Simulation summary

CsK2InCl6 (R3), neutral In interstitial, 40-atom cell / GGA-PBEsol / total spin moment per cell: 1 μB / largest local spin magnetic moment μ_spin: 0.344 μB
Sr2H2BrI (P4mm), neutral Br interstitial, 24-atom cell / r2SCAN+rVV10 / total spin moment per cell: 1 μB / largest local spin magnetic moment μ_spin: 0.080 μB
Bi2Se3O10 (C2/c), Al replacing Se (Al_Se) (3-fold site), substituted fraction x = 1/6 / DFT-LDA / total spin moment per cell: 1 μB / largest local spin magnetic moment μ_spin: 0.277 μB
B8PAs6Sb (Cm), neutral As vacancy (site 4 of 6), 32-atom cell / GGA-PBEsol / total spin moment per cell: 1 μB / largest local spin magnetic moment μ_spin: 0.162 μB